First-principles data

Within r2SCAN, Ag2MnWO6 [Fm-3m] is found to have a magnetic moment of 0.00 μB/atom.